Calculated properties

When the gas-phase dissociative electron attachment e⁻ + ZnHEt → ZnH + C2H5⁻ is calculated with B2GP-PLYP-D3(BJ)//ωB97X-D3(BJ) (remark: not checked against measurements), the thermodynamic energy threshold E_thr at 0 K is 3.15 eV.
When N on O's site in amorphous InGaZnO4 (at an O site originally bonded to Zn at 1.96 Å, In at 2.03 Å, In at 2.08 Å) is calculated with r²SCAN (remark: a learned potential made the glass; not checked against measurements, and a related check on crystals missed; the RPA puts such levels lower in energy; one site in one model; in a larger cell the conduction band may take its electrons), the (+1/−1) defect level below the bottom of the conduction band is 0.60 eV.
We ran ωB97M-V//r2SCAN+rVV10 on the reaction O-H* + HfCl4 → O-HfCl3* + HCl at a full inhibitor layer of HCOOH (bound by HCOOH + OH* → CHO2* + H2O; 4.1 per nm²), less one molecule per cell, on amorphous SiO2 surface with an OH density of 4.1 nm⁻² (cell footprint 1.45 nm²) (remark: not checked against measurements; one patch of a glass that a learned potential made; the slab has a lower form) and found that its ETS relative to the separated reactants is -0.65 eV, its activation energy from the adsorbed state is 0.60 eV, its shift of the transition-state energy by the inhibitor, inhibited less uninhibited surface, each at its best site is 0.07 eV, its final-state energy with products adsorbed, relative to reactants at infinite separation is -1.00 eV and its overall reaction energy, separated reactants to separated products is -0.61 eV.
We ran HSE06 ΔSCF on r2SCAN+rVV10 geometries on an F atom (bonded to Ge of the surface) of reacted XeF2 (split into Xe (with no bond to the surface), F (on Si) and F (on Ge)) on Si0.5Ge0.5(100)-(2×1) with the dangling bond of every dimer atom saturated by one H (at a coverage of 0.82/nm²) (remark: its lab check passed, but had no case like this; one random arrangement of the alloy; other products may be lower) and found that its binding energy Eb of the fluorine 1s level with respect to the vacuum level of the surface without adsorbates (calibrated to one measured line) is 688.77 eV.